Crystal & Space group & Case & Method & Remark & Result \\
\hline
NbTe2Br2 & P-1 & - & r2SCAN+D3(BJ) & - & lowest zone-center optical phonon frequency (negative if imaginary) 57.12 cm-1 \\
tetragonal TaNi$_2$Cu & I$\bar{4}$m2 & using the ZrNi$_2$Cu cell parameters & DFT-PBEsol & - & magnetization M 0.00 μ_B/atom \\
monoclinic BaSr$_2$CaSe$_2$S$_2$ & P2/m & - & DFT (r2SCAN) & - & mean interatomic distance between selenium and its 6 nearest neighbouring atoms 3.098 Å; mean interatomic distance between sulfur and its 6 nearest neighbouring atoms 3.097 Å \\
orthorhombic ordered Mg$_{0.75}$Cd$_{0.25}$O & Imm2 & - & hybrid DFT (HSE06) & - & calculated minimum direct band gap 3.625 eV \\
rhombohedral Ta$_2$PtCu$_3$ & R$\bar{3}$m & - & EAM (force field) & without LO-TO splitting & highest phonon wavenumber at q = 0 (without LO–TO splitting) 348 cm-1 \\
hexagonal SrPd$_2$In & P6$_3$/mmc & [11$\bar{2}$0] axis strained uniaxially by -0.5% & DFT-PBEsol & - & calculated band gap 0.00 eV \\
trigonal ordered Sn$_{0.125}$Si$_{0.375}$Ge$_{0.5}$ & P3m1 & - & BEEF-vdW & - & volume per atom 24.1 Å^3/atom \\
tetragonal CsRbAu$_2$H$_6$ & I$\bar{4}$m2 & - & r2SCAN+D3(BJ) & - & mean high-frequency relative permittivity 4.440; n$_∞$ (orientational average) 2.107; extraordinary minus ordinary refractive index -0.161 \\
tetragonal ordered InP$_{0.75}$Sb$_{0.25}$ & I$\bar{4}$2m & - & DFT (LDA) & - & volume per atom 26.8 Å^3/atom \\
tetragonal Lu$_3$LiAl$_2$ & P4/mmm & - & PET-MAD-S 1.6 (machine-learned potential) & - & G$_{VRH}$ 31.51 GPa; Hill-averaged Young's modulus 79.19 GPa; elastic stiffness coefficient c$_{11}$ 78.30 GPa; elastic stiffness coefficient c$_{12}$ 40.27 GPa; elastic stiffness coefficient c$_{13}$ 43.21 GPa; elastic stiffness coefficient c$_{33}$ 78.20 GPa \\
monoclinic Ag$_4$InGa$_3$Sb$_4$ & Pm & - & DFT-PBEsol & - & density 8.073 g/cm³; average nearest-neighbor distance ⟨d$_{NN}$⟩ 2.856 Å; a-axis length 6.648 Å; lattice constant b 5.710 Å; cell length c 6.733 Å; β (conventional cell) 90.69 deg \\
hexagonal Hf$_4$CuN$_2$S & P$\bar{6}$m2 & - & DFT-PBEsol & - & density of states within about 0.2 eV of the Fermi energy 0.468 states/eV per atom; G$_{VRH}$ 98.76 GPa; Hill-averaged Young's modulus 251.5 GPa; elastic stiffness coefficient c$_{11}$ 316.5 GPa; elastic stiffness coefficient c$_{12}$ 120.4 GPa; elastic stiffness coefficient c$_{13}$ 124.4 GPa \\
monoclinic ordered Zr$_{0.5}$Ti$_{0.5}$Te$_2$ & C2/m & under an applied pressure of 1 GPa & r2SCAN+D3(BJ) & - & density of states within about 0.2 eV of the Fermi energy 0.324 states/eV per atom \\
orthorhombic Nb$_7$Cr & Cmmm & - & MS1 & - & calculated band gap 0.00 eV \\
tetragonal PtAu$_2$Zn & I$\bar{4}$m2 & - & HSEsol & - & density of states within about 0.2 eV of the Fermi energy 0.198 states/eV per atom; avg. Fermi velocity v$_F$ 12.94 10⁵ m/s \\
MgCdSSe & P4/mmm & - & WC & without LO-TO splitting & highest phonon wavenumber at q = 0 (without LO–TO splitting) 236 cm-1 \\